{"compound": "VCrCl4I2", "space_group": "C2/m, No. 12", "method": "optPBE-vdW", "remark": "not the ground state; doubtful: the cell and its end members may not have kept one structure", "mixing energy relative to VCl2I and CrCl2I in the Cmcm structure [meV per atom]": 17.32}